DFT results

cubic ZnCuNiZr [F-43m], platinum-on-nickel substitution (Pt(Ni)), 1 out of 8 by r2SCAN => unit cell dimension a 6.138 Å, mean dopant–neighbour distance over the 8 closest atoms 2.721 Å, change in average atomic volume 1.353 %
monoclinic BaH2At [Cm], neutral astatine interstitial (At(i)), 32 atoms/cell by PBEsol (remark: doubtful: the cell, or its vacuum, may be too small for this result) => maximum host-atom displacement 0.691 Å
cubic Pd3V [Pm-3m] by r2SCAN-L (remark: not the ground state; doubtful: it includes the strain energy of another functional's geometry) => E_form -0.19 eV atom⁻¹
V3Rh2 [I4/mmm] by PBEsol (remark: without LO-TO splitting) => highest-frequency Γ mode without LO–TO splitting 324 cm⁻¹
Sc7GaN8 [C2/m], neutral Ga-on-Sc antisite (site 2 of 4), 32-atom cell, from the pure elements by MACE-MPA-0 (machine-learned potential) => defect formation energy 4.04 eV
monoclinic CdK2SbH(100) slab [P21/m], 7.1-Å-thick slab by HSE06 => calculated E_gap 1.22 eV
karrooite (magnesium dititanate) [Cmcm], silicon-on-oxygen substitution (Si(O)) (next to 2 Mg and 2 Ti), 1 out of 30 by HISS => calculated largest energy gap near the Fermi level 2.631 eV, calculated highest occupied to lowest unoccupied eigenvalue gap 1.891 eV, net spin magnetic moment per cell 2 μ_B, largest on-site spin moment 0.760 μ_B; vs measured: undoped MgTi2O5 (pseudobrookite, Cmcm): band gap = 3.4 eV
triclinic Sr2ZnAsBi [P-1], calcium-on-strontium substitution (Ca(Sr)) (3-fold site), 1 out of 12 by HSE06 => substitution energy E_sub 0.19 eV
monoclinic ordered MoS1.4Se0.2Te0.4 [Cm] by r2SCAN+rVV10+SOC (remark: doubtful: it includes the strain energy of another functional's geometry) => E_form -0.87 eV atom⁻¹
rhombohedral ordered Y2AgIn0.5Ga0.5(11-20) slab [R-3m], 12.8-Å-thick slab by HSE06 => density of states within about 0.2 eV of the Fermi energy 0.500 states/eV per atom
TaNb5B8 [C2] by HSE03+SOC => density of states within about 0.4 eV of the Fermi energy 0.260 states/eV per atom
trigonal potassium hexahydridosilicate [P-3m1] by r2SCAN => unit cell dimension a 5.336 Å, lattice parameter c 4.472 Å
monoclinic Sn2Li4S5O [Cm] by PBEsol => mass density 3.057 g cm⁻³, mean nearest-neighbour distance 2.254 Å, unit cell dimension a 6.612 Å, b lattice parameter 11.96 Å, lattice parameter c 6.069 Å, angle between the a and c axes of the conventional cell 91.75 °
Nb4Pt5Sn5 [P1], Al substituting for Pt (7-fold site), 1 in 10 by r2SCAN => substitution energy E_sub 3.66 eV
monoclinic ordered Sn0.5Si2.5N4 [Pm], neutral silicon-site vacancy (V(Si)) (site 2 of 5), 28 atoms/cell by r2SCAN => calculated largest energy gap near the Fermi level 2.192 eV, calculated highest occupied to lowest unoccupied eigenvalue gap 2.192 eV
Pt2CuGa3 [R-3c] by r2SCAN => unit cell dimension a 6.618 Å, lattice parameter c 15.71 Å
NaCuCd4In2S8 [Amm2] by PBEsol => hole conductivity effective mass (directional harmonic mean) 0.337 m_0, median of the energy distribution of optical transitions 4.823 eV, excess enthalpy over a mechanical mixture of Fmm2 NaCd2InS4 and Fmm2 CuCd2InS4 14.52 meV per atom
tetragonal CuTi3 [P4/mmm], neutral titanium-site vacancy (V(Ti)) (next to 4 Cu and 8 Ti), in the copper-rich limit, using a cell of 32 atoms by BEEF-vdW (remark: doubtful: it includes the strain energy of another functional's geometry) => defect formation energy 2.11 eV
tetragonal CrLiKO4(100) slab [I-4], 5.5-Å-thick slab by PET-MAD-S 1.6 (machine-learned potential) => E_surf 0.20 J/m^2
MoPd5CuAg [Fmm2] by HSE06 (remark: doubtful: it includes the strain energy of another functional's geometry) => excess enthalpy over a mechanical mixture of I4/mmm MoPd5Ag2 and I4/mmm MoPd5Cu2 13.70 meV per atom
titanite-type AlCaSiO4F, nickel-on-aluminum substitution (Ni(Al)), 1 out of 6 by r2SCAN => unit cell dimension a 6.456 Å, b lattice parameter 8.532 Å, lattice parameter c 6.960 Å, mean dopant–neighbour distance over the 6 closest atoms 1.952 Å, change in average atomic volume 0.926 %
cubic Co8N [Fm-3m] by MACE-MPA-0 (machine-learned potential) => E_form 0.07 eV atom⁻¹
hexagonal Zn4RhIrSi2 [P-6m2] by r2SCAN+SOC (remark: doubtful: it includes the strain energy of another functional's geometry) => E_form -0.43 eV atom⁻¹
monoclinic VTa2O6(010) slab [C2/m], 7.4-Å-thick slab by r2SCAN+rVV10 => VBM depth below vacuum 3.16 eV